Compound  Symmetry  Theory  Calculated smallest direct gap [eV]
C₁₄H₁₄N₄O₆  P-1  evGW@r2SCAN  5.521